At the DFT-r2SCAN level, an O atom (bonded to 1 In, 1 Ga and 2 Zn; 2.95 Å from the defect) at an O vacancy holding two H (charge +2; as one H on metal and a hydroxyl; the missing O was bonded to 4 In; nearest metals In at 2.3 Å, In at 2.3 Å, In at 2.3 Å, In at 2.6 Å and Ga at 3.6 Å) in a-InGaZnO<sub>4</sub> (low density, 5.53 g/cc) (remark: not checked against measurements; a learned potential made the glass; without the cell's charged background, about 0.2 eV higher per unit of positive charge; with the core hole its sign may differ) shows an initial-state O 1s core-level binding energy shift relative to the O average in the defect-free film of 0.32 eV and an O 1s binding energy shift in the initial-state approximation, relative to the same atom without the defect of 0.21 eV.
According to collision-limit rate theory on r²SCAN-D4//ωB97X-D3(BJ), the gas-phase protolysis Co(acac)2 + N2H4 → Co(NH2NH)(acac) + Hacac (Hacac: acetylacetone (enol), acac: acetylacetonate) (remark: the same calculation in ωB97M-V missed its lab check on rates; no saddle was found, and the real rate may be far lower; a ground state's spin is unsure) has a common logarithm of an upper bound on the second-order rate coefficient in cm³ molecule⁻¹ s⁻¹ at 100 °C in the infinite-pressure limit of -25.2, a common logarithm of an upper bound on the second-order rate coefficient in cm³ molecule⁻¹ s⁻¹ at 200 °C in the infinite-pressure limit of -21.3, a common logarithm of an upper bound on the second-order rate coefficient in cm³ molecule⁻¹ s⁻¹ at 300 °C in the infinite-pressure limit of -18.7 and a common logarithm of an upper bound on the second-order rate coefficient in cm³ molecule⁻¹ s⁻¹ at 400 °C in the infinite-pressure limit of -17.0.